Computed values

## amorphous In-Ga-Zn oxide (In:Ga:Zn = 2:3:1), O atom (bonded to 2 Ga; to 3 Ga without the defect; 3.03 Å from the defect) at interstitial H (charge -1; as H on metal; nearest metals Ga at 1.5 Å, Ga at 2.4 Å, Ga at 2.8 Å, Ga at 3.1 Å and Ga at 3.3 Å)
LAK on r2SCAN geometries results
remark: such values missed their lab check; a learned potential made the glass; usually not the lowest form at this charge; includes a lasting rearrangement of the glass
quadrupole coupling C_Q of ¹⁷O: -4.39 MHz

## rutile GeO2 (P42/mnm), W on Ge's site, net spin 0 μB at charge +2 and 1 μB at charge +1
r2SCAN results
mass-weighted displacement ΔQ between the charge states (+2/+1): 1.15 amu^½ Å
largest displacement of an atom between the charge states (+2/+1): 0.07 Å

## Nb_2 on clean rutile TiO₂(110), lowest form found, unreacted with the surface
HSE06+D3(BJ)//r2SCAN+rVV10 results
remark: the same calculation in r2SCAN+rVV10 missed its lab check; rests on an intact structure that is metastable against reacting with the surface; the program warned about an electronic state; its magnetic state differs between methods; depends on the slab's thickness
binding energy per atom against isolated adatoms (positive if bound): 0.70 eV
energy to detach one atom as an isolated adatom: 1.40 eV
binding energy per atom against free atoms (positive if bound): 4.88 eV

## Co(CO)₃(NO)* → Co(CO)₂(NO)* + CO* step on a mixed Al/Co-terminated CoAl(110) slab carrying 4.4 co-adsorbed CO per nm² beforehand, 0.91 nm² cell
optB88-vdW//rev-vdW-DF2 results
remark: the same calculation in rev-vdW-DF2 missed its lab check on clean surfaces' barriers; no saddle was found on the path
energy of the proposed path's top above the adsorbed reactant: 0.00 eV
energy of the proposed path's top relative to the gas-phase reactant: -2.62 eV
energy of the proposed path's top less that on the clean surface, both relative to the gas: 0.03 eV